First-principles data

Q: What does DFT (r2SCAN) give for Cd2Zn3Te5 in R3m?
A: The conduction-band effective mass is 0.10 m0.

Task: estimate the PET-OMat-S (machine-learned potential) result for AgGa2Sc3 in P4/mmm (remark: doubtful: it relaxed to a cell whose proportions differ from the given one's by over 8%; without LO-TO splitting).
Answer: highest phonon wavenumber at q = 0 (without LO–TO splitting) 206 1/cm

Q: What does DFT-LDA give for TiNiCu2 in P4/nmm?
A: The electronic density of states near the Fermi level (within about 0.2 eV) is 0.515 states/eV per atom.

Q: What does DFT (PBEsol) give for KRb2F3 in I4/mmm?
A: The formation enthalpy is -2.41 eV atom⁻¹.

Task: estimate the hybrid DFT (HSE06) result for AlHg2KS4 in I222.
Answer: atomic volume 26.9 A^3/atom

Q: What does PET-OMat-S (machine-learned potential) give for Ag2LaMg2 in I4/mmm?
A: The lowest zone-centre optic mode frequency (negative when imaginary) is 76.57 1/cm.

Task: estimate the DFT (PBEsol) result for ZnGe in Cmc21.
Answer: mean magnitude of the group velocity on the Fermi surface 8.599 10⁵ m/s, Drude ħω_p (rms average over x, y and z) 6.378 eV and product of resistivity and electron mean free path, averaged over directions 12.21 10⁻¹⁶ Ω m²

Task: estimate the DFT (PBEsol) result for PdRb2SSe in C2/m.
Answer: atomic volume 27.1 A^3/atom